First-principles data

r2SCAN+U predicts that Tm2Cr2O7 (space group No. 4) has a shear modulus of 59 GPa and a Young's modulus of 158 GPa.
r2SCAN+rVV10 predicts that TeS7 (space group No. 14) has a shear modulus of 5 GPa and a Young's modulus of 14 GPa.